First-principles data

[Ba(C₁₀H₁₂N₂O₈)(H₂O)₂]²⁻ in aqueous solution, roughly dodecahedral, singlet, ligand bound by 2 amine N and 4 carboxyl O; ligand, in any protonation state: ethylenediaminetetraacetate by ωB97M-V/SMD//B3LYP-D4 with no outer waters → Ba charge in Knizia's intrinsic atomic orbital scheme 1.81 e, intrinsic atomic orbital charge on the ethylenediaminetetraacetate ligand -3.79 e, average IAO charge per water ligand -0.01 e, partial charge on the most positive H atom from intrinsic atomic orbital analysis 0.421 e